When MoNi3 (space group R-3m) is calculated with MACE-MPA-0 (machine-learned potential) (remark: without LO-TO splitting), the top zone-centre optical mode is 219 cm-1. When LaPd2Au (space group P4/mmm) is calculated with PET-OMAD-S (machine-learned potential), the E_f is -0.63 eV/atom. We ran mTASK on MgAgI3 (space group R-3) and found that its theoretical Eg^dir is 4.514 eV. When BeGeN2 (space group I-42d) is calculated with DFT (PBEsol), the volume is 9.2 Å³ per atom. We ran mBEEF on TaIr5 (space group Cmmm) (ε_biax = +0.75% in the (001) plane) and found that its density of states N(E) averaged over approximately EF ± 0.2 eV is 0.576 states/eV per atom, its E_strain is 3.209 meV per atom and its half-trace of the in-plane stress tensor (compression negative) is 4.940 GPa. We ran DFT (PBEsol) on WC-type NbN (space group P-6m2) (+2.4% shear strain between [11-20] and [0001]) and found that its density of states N(E) averaged over approximately EF ± 0.2 eV is 0.127 states/eV per atom, its E_strain is 4.477 meV per atom and its shear stress τ is 5.602 GPa. When ordered Sc0.25Ga0.5Al0.25N (space group Cmmm) (ε_biax = +2% in the (010) plane) is calculated with DFT (r2SCAN), the cell length a is 6.149 angstrom, the unit-cell edge length b is 8.334 angstrom, the unit-cell parameter c is 3.082 angstrom, the density is 5.623 g/cm3, the mean nearest-neighbor separation is 2.059 angstrom and the shortest bond length from Ga to its first coordination sphere is 2.085 angstrom. We ran DFT (r2SCAN) on AuNiSn (space group P4/nmm) (keeping the CuNiSn lattice) and found that its mean nearest-neighbor separation is 2.584 angstrom and its mean Au-site bond distance (CN = 9) is 2.655 angstrom.